DFT results

According to r2SCAN+rVV10, Pca2₁ HfO$_{2}$ with 6.25% In on cation sites, compensated by vacancies on 1.56% of O sites ((111) film, +2% biaxial strain, Hf$_{30}$In$_{2}$O$_{63}$ SQS cell, homogeneous polarization switching via the tetragonal phase) (remark: the tetragonal structure is distorted) has an average anion displacement during polarization switching, measured against the cations of 0.507 Å and an effective charge per anion over the polarization reversal path of -1.94 e.
At the r2SCAN+rVV10 level, polar orthorhombic (Pca21) HfO2 with Y on 6.25% of the cation sites and compensating vacancies on 1.56% of the O sites ((111) film at +2% biaxial strain, one quasi-random Hf30Y2O63 cell, uniform polarization reversal with oxygen crossing the cation planes, through Pbcm) shows an average anion displacement during polarization switching, measured against the cations of 0.754 Å and an effective charge per anion over the polarization reversal path of -2.03 e.
According to r2SCAN+rVV10, Mg,Ta-codoped polar orthorhombic Hf$_{0.5}$Zr$_{0.5}$O$_{2}$ (Pca2₁) with 6.25% Mg and 12.5% Ta on the cation sites (fully relaxed, one Hf$_{13}$Zr$_{13}$Ta$_{4}$Mg$_{2}$O$_{64}$ SQS, uniform switching through the tetragonal P4_2/nmc structure) (remark: the tetragonal structure is distorted) has an average anion displacement during polarization switching, measured against the cations of 0.550 Å and an effective charge per anion over the polarization reversal path of -1.96 e.
At the r2SCAN+rVV10 level, polar orthorhombic (Pca21) Hf0.5Zr0.5O2 with Gd on 12.5% of the cation sites and compensating vacancies on 3.12% of the O sites ((001) film at +2% biaxial strain, one quasi-random Hf14Zr14Gd4O62 cell, uniform polarization reversal with the polar and spacer layers swapping roles) shows an average anion displacement during polarization switching, measured against the cations of 0.401 Å and an effective charge per anion over the polarization reversal path of -1.90 e.
At the r2SCAN+rVV10 level, polar orthorhombic Hf$_{0.5}$Zr$_{0.5}$O$_{2}$ (space group 29) with a cation-site Ce fraction of 6.25% ((001) film, +3% biaxial strain, Hf$_{15}$Zr$_{15}$Ce$_{2}$O$_{64}$ SQS cell, homogeneous polarization switching via Pbcm with O crossing the cation planes) shows an average anion displacement during polarization switching, measured against the cations of 0.780 Å and an effective charge per anion over the polarization reversal path of -2.12 e.
According to r2SCAN+rVV10, polar orthorhombic (Pca21) ZrO2 with Sc on 6.25% of the cation sites and Cl on 3.12% of the anion sites (stress-free, one quasi-random Zr30Sc2O62Cl2 cell, uniform polarization reversal with oxygen crossing the cation planes, through Pbcm) has an average anion displacement during polarization switching, measured against the cations of 0.677 Å and an effective charge per anion over the polarization reversal path of -1.98 e.
At the r2SCAN+rVV10 level, Pca2₁ HfO$_{2}$ with 6.25% Mg on cation sites, compensated by vacancies on 3.12% of O sites ((001) film, -2% biaxial strain, Hf$_{30}$Mg$_{2}$O$_{62}$ SQS cell, homogeneous polarization switching via Pbcm with O crossing the cation planes) shows an average anion displacement during polarization switching, measured against the cations of 0.734 Å and an effective charge per anion over the polarization reversal path of -1.96 e.
At the r2SCAN+rVV10 level, ferroelectric Pca21-phase Hf$_{0.5}$Zr$_{0.5}$O$_{2}$ with uncompensated V_O (3.12% of O sites) ((111) thin film, in-plane biaxial strain +2%, one Hf$_{16}$Zr$_{16}$O$_{62}$ quasirandom supercell, homogeneous ferroelectric switching along the polar/spacer layer-exchange path) shows an average anion displacement during polarization switching, measured against the cations of 0.542 Å and an effective charge per anion over the polarization reversal path of -2.01 e.
At the r2SCAN+rVV10 level, wurtzite-type Al$_{0.75}$Sc$_{0.25}$N with zinc substituted on 8.33% and hafnium on 8.33% of the cation sites (stress-free, one Al$_{28}$Sc$_{12}$Hf$_{4}$Zn$_{4}$N$_{48}$ SQS, homogeneous ferroelectric reversal along the path through the layered-hexagonal nonpolar reference) shows an average anion displacement during polarization switching, measured against the cations of 1.050 Å and an effective charge per anion over the polarization reversal path of -3.02 e.
According to r2SCAN+rVV10, wurtzite-type AlN with magnesium substituted on 16.7% and titanium on 16.7% of the cation sites (0% biaxially strained (0001) film, disorder represented by a single Al$_{32}$Mg$_{8}$Ti$_{8}$N$_{48}$ SQS, concerted polarization flip through the flat-layered hexagonal structure) has an average anion displacement during polarization switching, measured against the cations of 1.133 Å and an effective charge per anion over the polarization reversal path of -3.01 e.
At the r2SCAN+rVV10 level, wurtzite AlN with Hf on 6.25% of the cation sites and compensating vacancies on 2.08% of the cation sites ((0001) film at 0% biaxial strain, one quasi-random Al44Hf3N48 cell, uniform polarization reversal through the layered hexagonal structure) shows an average anion displacement during polarization switching, measured against the cations of 1.151 Å and an effective charge per anion over the polarization reversal path of -2.96 e.
At the r2SCAN+rVV10 level, polar orthorhombic (Pca21) ZrO2 with Zn on 6.25% of the cation sites and W on 6.25% of the cation sites (stress-free, one quasi-random Zr28Zn2W2O64 cell, uniform polarization reversal with the polar and spacer layers swapping roles) shows an average anion displacement during polarization switching, measured against the cations of 0.552 Å and an effective charge per anion over the polarization reversal path of -1.99 e.